Crystal & Symmetry & Case & Theory & Remark & Result \\
\hline
zinc-blende AlSb & - & interstitial O atom (O$_{i}$), charge -2 & DFT (PBEsol) & - & O self-force constant along the softest principal axis 4.0 eV/Å²; on-site force constant of O along the intermediate principal axis 16.0 eV/Å²; on-site IFC of O (stiffest axis) 16.0 eV/Å² \\
bromellite (BeO) & - & - & DFT (PBEsol) & - & O self-force constant along the softest principal axis 20.1 eV/Å²; on-site force constant of O along the intermediate principal axis 20.1 eV/Å²; on-site IFC of O (stiffest axis) 20.2 eV/Å² \\
zinc-blende GaP & F-43m & interstitial O atom (O$_{i}$), charge -2 & hybrid DFT (HSE06) & - & onsite force constant Φ$_{ii}$ of the oxygen atom along any direction 10.6 eV/Å² \\
wurtzite AlN & P6$_{3}$mc & interstitial O atom (O$_{i}$), neutral & DFT (PBEsol) & - & O self-force constant along the softest principal axis 3.0 eV/Å²; on-site force constant of O along the intermediate principal axis 17.9 eV/Å²; on-site IFC of O (stiffest axis) 42.6 eV/Å² \\
ZnInGaO$_{4}$ & R3m & ordered model, (3 Ga + 1 Zn)-coordinated O site & DFT (PBEsol) & - & O self-force constant along the softest principal axis 5.9 eV/Å²; on-site force constant of O along the intermediate principal axis 17.6 eV/Å²; on-site IFC of O (stiffest axis) 17.6 eV/Å² \\
cubic BAs & - & O atom occupying an As lattice site (O$_{As}$), charge -1, 2 unpaired electrons, O relaxed off the site & hybrid DFT (HSE06) & from a small supercell, whose images affect the defect strongly & O self-force constant along the softest principal axis 5.3 eV/Å²; on-site force constant of O along the intermediate principal axis 11.3 eV/Å²; on-site IFC of O (stiffest axis) 40.2 eV/Å² \\
B4 ZnO & - & - & DFT (r2SCAN) & - & O self-force constant along the softest principal axis 12.5 eV/Å²; on-site force constant of O along the intermediate principal axis 13.2 eV/Å²; on-site IFC of O (stiffest axis) 13.2 eV/Å² \\
diamond-cubic Ge & Fd-3m & O on Ge's site, charge -2, O relaxed off the site, like an interstitial beside a vacancy & hybrid DFT (HSE06) & rough, as its electronic state depends on the k-points; rough, as an atom is too loosely held to be harmonic; rough, as it relaxed to another structure than r2SCAN's; that move may be an artifact of one k-point & O self-force constant along the softest principal axis 1.1 eV/Å²; on-site force constant of O along the intermediate principal axis 4.0 eV/Å²; on-site IFC of O (stiffest axis) 27.7 eV/Å² \\
α-Ga$_{2}$O$_{3}$ & R-3c & - & hybrid DFT (HSE06) & - & O self-force constant along the softest principal axis 9.4 eV/Å²; on-site force constant of O along the intermediate principal axis 15.5 eV/Å²; on-site IFC of O (stiffest axis) 21.3 eV/Å² \\
cubic diamond (C) & - & substitutional O impurity (O$_{C}$), charge -2 & DFT (PBEsol) & from a small supercell, whose images affect the defect strongly & O self-force constant along the softest principal axis 9.4 eV/Å²; on-site force constant of O along the intermediate principal axis 27.0 eV/Å²; on-site IFC of O (stiffest axis) 51.1 eV/Å² \\
cubic InP & F-43m & O atom occupying a P lattice site (O$_{P}$), charge +1 & DFT (r2SCAN) & - & onsite force constant Φ$_{ii}$ of the oxygen atom along any direction 5.2 eV/Å² \\
wurtzite GaN & P63mc & interstitial O, charge -2 & DFT (PBEsol) & - & O self-force constant along the softest principal axis 13.2 eV/Å²; on-site force constant of O along the intermediate principal axis 20.2 eV/Å²; on-site IFC of O (stiffest axis) 20.2 eV/Å² \\
rutile GeO$_{2}$ & P4$_{2}$/mnm & - & DFT (PBEsol) & - & O self-force constant along the softest principal axis 6.3 eV/Å²; on-site force constant of O along the intermediate principal axis 20.3 eV/Å²; on-site IFC of O (stiffest axis) 27.6 eV/Å² \\